compound & space group & case & functional & work function [eV] \\
\hline
AgAl$_6$CuNi$_2$ & P3m1, No. 156 & (11$\bar{2}$0) surface plane, d$_{slab}$ = 4.1 Å & GGA-PBEsol & 4.64 \\
GaRhZn$_2$ & P6$_3$/mmc, No. 194 & (0001) surface plane, d$_{slab}$ = 15.8 Å & r²SCAN & 4.21 \\
BaIn$_4$Sb$_2$ & C2/m, No. 12 & (010) surface plane, d$_{slab}$ = 12.7 Å & HISS & 3.92 \\
Bi$_2$La$_3$Se & P$\bar{3}$m1, No. 164 & (10$\bar{1}$0) surface plane, d$_{slab}$ = 11.7 Å & HSE & 3.10 \\